Compound	Symmetry	Functional	Remark	Formation energy [eV per atom]	experimental value
RuNi2Cu	P-6m2	r²SCAN+rVV10	-	0.14	-
Sr3Ti2GeO9	P-3m1	DFT (PBEsol)	-	-2.97	-
CaCl4	P-1	PET-MAD-S 1.6 (machine-learned potential)	-	-1.66	-
In3Sn2GeSb3	R3, no. 146	DFT (PBEsol)	-	0.01	-
Fe4Pt5	I4/mmm, no. 139	HSE06 hybrid DFT	doubtful	-0.45	-
germanium(IV) oxide (GeO2)	I-4m2, no. 119	HSE06 hybrid DFT	-	-1.67	GeO2 (phase not stated): formation enthalpy -580 kJ/mol (298 K)
Sn2HfGeAs4	Cm, no. 8	HSE06 hybrid DFT	-	-0.04	-
YMg2SbO6	R3, no. 146	SevenNet-0 (machine-learned potential)	-	-2.54	-
BaPtSn	P-6m2, no. 187	DFT (PBEsol)	-	-0.74	-
ZrIr2Ni	P4/mmm, no. 123	DFT-LDA	doubtful: it includes the strain energy of another functional's geometry	-0.62	-
Tl2TeSeO6F2	Pm, no. 6	r2SCAN meta-GGA	-	-1.12	-
Pd3PtGe4	Pm, no. 6	r2SCAN meta-GGA	-	-0.44	-
YAu2Si2	I4/mmm	WC	-	-0.63	-
Ti2NbIr	Ama2, no. 40	DFT (PBEsol)	-	-0.56	-
Hf3RhCu2	P4/mmm	SevenNet-l3i5 (machine-learned potential)	-	-0.41	-
TiMoN	Imma, no. 74	HSE06 hybrid DFT	-	-0.85	-
Sr2ZnO3	Pnma, no. 62	DFT (PBEsol)	-	-2.38	-
TiTaIn2	P4/mmm, no. 123	SCAN+rVV10	doubtful: it includes the strain energy of another functional's geometry	-0.11	-
VInSbF6	P3, no. 143	DFT (PBEsol)	-	-2.13	-
Cd5BeS4Se2	Pmm2, no. 25	SevenNet-0 (machine-learned potential)	-	-0.64	-
Pd9Mg2Zn	P-3m1, no. 164	HSE06 hybrid DFT	-	-0.53	-
LiRhS2	R-3m, no. 166	RPA@r²SCAN	-	-0.95	-
K2NaLiZn2Se4	C222, no. 21	HSE06 hybrid DFT	-	-1.11	-
BeZnPb2Sb3P	P1, no. 1	r2SCAN meta-GGA	-	0.00	-